Q: What does HSE06@PBE give for the (010) surface of MgZn3O4 in Cm (6.5 Å film)?
A: The electron affinity is 3.8 eV.

Task: estimate the DFT (LDA) result for the (101) facet of tetragonal CsMn2P2 in I4/mmm, no. 139 (3.7 Å film).
Answer: largest spin moment on one atom 3.453 μB